Simulation summary

cadmium lead sulfide Cd3PbS4 (space group Amm2)
functional: AM05
V/N: 27.6 Å³/atom

Mg2SnGeO6 (space group R3)
functional: DFT (PBEsol)
mass per unit volume: 5.378 g/cc
average nearest-neighbor distance: 1.955 Å
lattice parameter a: 5.134 Å
unit cell dimension c: 13.63 Å
mean Mg-site bond distance (CN = 6): 2.091 Å

KLiS2 (space group P3m1)
functional: r2SCAN meta-GGA
calculated band gap: 1.73 eV

intermetallic Co3Ni (space group P2/m), under uniaxial strain of +1.5% in the [001] direction, other dimensions fixed
functional: DFT (PBEsol)
average nearest-neighbor distance: 2.445 Å
shortest Ni nearest-neighbour distance: 2.449 Å
longest Ni bond length in the first coordination shell: 2.481 Å